Crystal, Symmetry, Case, Method, Remark, Result
Ga2 Se1 Te1, "P3m1, No. 156", "two-dimensional structure, 4 layers", PBE+D3(BJ), -, nearest-neighbor distance averaged over all atoms 2.518 Å; separation of the outermost nuclei along the surface normal 29.23 Å; average layer spacing d_avg 8.106 Å
Ge3 Mg1 O6 Sn2, "Pmm2, No. 25", -, rev-vdW-DF2, doubtful: it includes the strain energy of another functional's geometry, ΔE_mix vs. Pmm2 MgSn5O6 and Pmm2 MgGe5O6 10.52 meV per atom